DFT results

| formula | space group | theory | mixing energy relative to Cd<sub>3</sub>SSe<sub>2</sub> and Hg<sub>3</sub>SSe<sub>2</sub> in the Cc structure [meV/atom] |
|---|---|---|---|
| CdHg<sub>5</sub>S<sub>2</sub>Se<sub>4</sub> | P1 | DFT-PBEsol | 0.097 |
| Cd<sub>3</sub>Hg<sub>3</sub>S<sub>2</sub>Se<sub>4</sub> | P1 | DFT-PBEsol | 1.025 |